Task: estimate the binary-encounter-Bethe (BEB) theory on G0W0 levels//ωB97X-D3(BJ) result for gaseous SiF3Cl (name: chlorotrifluorosilane) (remark: not checked against measurements).
Answer: position of the maximum in the electron ionisation cross-section 98 eV

Q: What does binary-encounter-Bethe (BEB) theory on G0W0 levels//ωB97X-D3(BJ) give for gaseous [AlBr3]2 (name: aluminium tribromide dimer) (remark: not checked against measurements)?
A: The position of the maximum in the electron ionisation cross-section is 60 eV.

Task: estimate the binary-encounter-Bethe (BEB) theory on G0W0 levels//ωB97X-D3(BJ) result for gaseous SiCl(NMe2)3 (name: chlorotris(dimethylamino)silane) (remark: not checked against measurements).
Answer: position of the maximum in the electron ionisation cross-section 72 eV

Task: estimate the binary-encounter-Bethe (BEB) theory on G0W0 levels//ωB97X-D3(BJ) result for gaseous GeMe3(acac) (name: (acetylacetonato)trimethylgermane) (remark: not checked against measurements).
Answer: position of the maximum in the electron ionisation cross-section 74 eV